DFT results

ωB97M-V//ωB97X-D3(BJ) run on gaseous MnH2⁺, rearranged, cation of: manganese dihydride finished: ground-state spin multiplicity = 5
ωB97M-V//PBE0-D3(BJ) run on gaseous CoI(CO)4 finished: ground-state spin multiplicity = 1
ωB97M-V//ωB97X-D3(BJ) run on gaseous TiF2(OH)⁻, anion of: difluoro(hydroxo)titanium finished: ground-state spin multiplicity = 1
ωB97M-V//PBE0-D3(BJ) run on gaseous MoCpH(CO)3 finished: ground-state spin multiplicity = 1
ωB97M-V//ωB97X-D3(BJ) run on gaseous CoCl(OH)⁻, anion of: chloro(hydroxo)cobalt finished: ground-state spin multiplicity = 3
ωB97M-V//ωB97X-D3(BJ) run on gaseous InMe(NEtMe)⁺, cation of: (ethylmethylamido)(methyl)indium finished: ground-state spin multiplicity = 1
ωB97M-V//ωB97X-D3(BJ) run on gaseous CuH(CH3)Cl (remark: a species has a lower, rearranged form) finished: ground-state spin multiplicity = 3
ωB97M-V//PBE0-D3(BJ) run on gaseous Mn(dmp)2, dmp: 3-dimethylaminopropyl finished: ground-state spin multiplicity = 6
ωB97M-V//ωB97X-D3(BJ) run on gaseous Ni(CH3O)Cp finished: ground-state spin multiplicity = 3
ωB97M-V//PBE0-D3(BJ) run on gaseous Ir(EtCp)(C2H4)2 finished: ground-state spin multiplicity = 1
ωB97M-V//ωB97X-D3(BJ) run on gaseous RhF(NH2)⁻, anion of: amidofluororhodium finished: ground-state spin multiplicity = 3
ωB97M-V//ωB97X-D3(BJ) run on gaseous TaI⁺, cation of: tantalum monoiodide finished: ground-state spin multiplicity = 4
ωB97M-V//ωB97X-D3(BJ) run on gaseous Mo(OMe)4⁻, anion of: tetramethoxomolybdenum (remark: a ground state's spin is unsure) finished: ground-state spin multiplicity = 4
ωB97M-V//ωB97X-D3(BJ) run on gaseous CoCl2(SMe2), name: dichloro(dimethyl sulfide)cobalt finished: ground-state spin multiplicity = 4
ωB97M-V//ωB97X-D3(BJ) run on gaseous WFCl2⁻, anion of: dichlorofluorotungsten (remark: a ground state's spin is unsure) finished: ground-state spin multiplicity = 5
ωB97M-V//PBE0-D3(BJ) run on gaseous GaBr finished: ground-state spin multiplicity = 1